| formula | functional | remark | result |
|---|---|---|---|
| HfS2(0001) (P-3m1)/ZrO2(111) (Fm-3m) | r²SCAN+rVV10 | - | work of separation 0.437 J/m²; shortest distance across 3.28 Å; interface dipole -0.577 eV |
| TiRu(100) (Pm-3m)/CdS(11-20) (P63mc) | r²SCAN+rVV10 | this method failed a lab check: work of separation | work of separation 2.35 J/m² |
| Fddd TiSi2(001) on P212121 BaGeO3(001), fit 2 | r²SCAN+rVV10 | this method failed a lab check: work of separation | work of separation 0.765 J/m² |
| ZnTe(110) (F-43m)/Si2CN4(100) (Aea2) | r²SCAN+rVV10 | - | work of separation 0.485 J/m²; shortest distance across 1.94 Å; interface dipole -1.14 eV |